DFT results

one Cl2 molecule on free-standing graphene with a six-atom hole (one ring) whose 6 rim atoms are replaced by N was studied in rev-vdW-DF2 on r2SCAN+rVV10 geometries (remark: r2SCAN+rVV10 missed its lab check on the few such cases measured; partly strain, at r2SCAN+rVV10's lattice constant), where its permeation transition-state energy relative to the gas phase equals 0.83 eV, its through-plane migration barrier (physisorbed state → TS) equals 1.22 eV and its energy needed to climb from the intrapore minimum to the highest point on the way through equals 0.53 eV. an isolated CO2 molecule on a freestanding monolayer of hexagonal BN with a four-atom nanopore (one nitrogen atom and its three neighbors missing) whose 6 rim atoms are replaced by oxygen was studied in r2SCAN+rVV10 (remark: r2SCAN+rVV10 missed its lab check on the few such cases measured), where its permeation transition-state energy relative to the gas phase equals 0.32 eV, its physical adsorption energy (negative = energetically favorable) equals -0.253 eV, its E_ads at the in-pore minimum (free-gas reference, negative if exothermic) equals -0.064 eV, its through-plane migration barrier (physisorbed state → TS) equals 0.58 eV and its energy needed to climb from the intrapore minimum to the highest point on the way through equals 0.39 eV. a pristine freestanding hexagonal SiO2 bilayer with one CO2 molecule on it was studied in r2SCAN+rVV10 (remark: r2SCAN+rVV10 missed its lab check on the few such cases measured), where its permeation transition-state energy relative to the gas phase equals 0.52 eV, its physical adsorption energy (negative = energetically favorable) equals -0.199 eV, its E_ads at the in-pore minimum (free-gas reference, negative if exothermic) equals 0.015 eV, its through-plane migration barrier (physisorbed state → TS) equals 0.72 eV and its energy needed to climb from the intrapore minimum to the highest point on the way through equals 0.50 eV. one Ne atom on free-standing monolayer h-BN with a four-atom hole (one N and its three neighbours) whose 6 rim atoms each carry one H was studied in r2SCAN+rVV10 (remark: r2SCAN+rVV10 missed its lab check on the few such cases measured), where its permeation transition-state energy relative to the gas phase equals 0.42 eV, its physical adsorption energy (negative = energetically favorable) equals -0.075 eV and its through-plane migration barrier (physisorbed state → TS) equals 0.49 eV.